Computed values

We ran r²SCAN+rVV10 on silver(111) in contact with baddeleyite-type hafnium oxide (001) (remark: this method failed a lab check: a work of adhesion's change between two substrates) and found that its separation work is 0.800 J/m², its min(W_sep, 2γ_metal) is 0.805 J/m² and its equilibrium wetting angle θ_eq is 111 °. We ran HSE on Mg₂Si₂AsP₃ (space group C2) and found that its HSE06 Fermi surface complexity factor for electrons is 1, its HSE06 electron effective mass along the lightest direction is 0.33 m0, its maximum eigenvalue of the electron effective mass tensor at the HSE06 level is 0.38 m0, its minimum vertical separation between the two lowest conduction bands near the CBM (HSE06) is 1.12 eV, its assured Fermi surface complexity factor for electrons from HSE06 is 1 and its assured electron density-of-states effective mass (HSE06) is 0.34 m0. When β-SiB₃(010) covered by cubic germanium(100), coincidence cell 2 is calculated with r²SCAN+rVV10 with HSE06 band edges, the valence band offset (film relative to the substrate) is 1.20 eV and the conduction band offset (film relative to the substrate) is -0.317 eV. We ran HSE06+SOC on GaN/In0.125Al0.5Ga0.375N on GaN(10−10) (remark: this method failed a lab check: barrier for holes) and found that its valence band offset (first layer relative to the second layer) is 0.118 eV. We ran r²SCAN+rVV10 with HSE06 band edges on R-3m KYS2(10-14) on P63/mmc MoSe2(0001) and found that its valence band offset (film relative to the substrate) is -0.256 eV and its conduction band offset (film relative to the substrate) is 1.59 eV. We ran r²SCAN+rVV10 on a trigonal samarium oxysulfide (0001)/orthorhombic tantalum(V) nitride (001) junction and found that its ideal work of separation (W_sep) is 1.76 J/m², its shortest distance across the interface is 2.01 angstrom and its interface dipole is -0.0958 eV. When 1L-magnesium iodide/1L-antimony triiodide is calculated with r²SCAN+rVV10 with HSE06 band edges (remark: this method failed a lab check: barrier for holes), the valence band offset (bottom layer relative to the top layer) is 0.304 eV. When the interface of Al₀.₇₅Ga₀.₂₅N with aluminum nitride, strained to AlN (101̄0) is calculated with HSE06+SOC (remark: this method failed a lab check: barrier for holes), the valence band offset (first layer relative to the second layer) is 0.251 eV. We ran r²SCAN+rVV10 with HSE06 band edges on cubic SrTl(111) on a wurtzite-derived Zn₂PN₃(100) substrate (remark: this method failed a lab check: a barrier's change between two metals on one substrate) and found that its electron injection barrier is 2.33 eV and its hole injection barrier is 1.89 eV. When rhombohedral alumina(0001) covered by rhombohedral TlErS₂(0001) is calculated with r²SCAN+rVV10 with HSE06 band edges (remark: 4f levels left out), the valence band offset (film relative to the substrate) is 2.79 eV and the conduction band offset (film relative to the substrate) is -3.59 eV. We ran r²SCAN+rVV10 on a β-TeO₃(011̄2)/tetragonal thallium tetrafluoroaluminate (001) junction and found that its ideal work of separation (W_sep) is 0.713 J/m², its shortest distance across the interface is 2.30 angstrom and its interface dipole is 3.24 eV. When Ba₃O (space group Cmme) is calculated with r²SCAN, the atomic volume is 55 A^3/atom.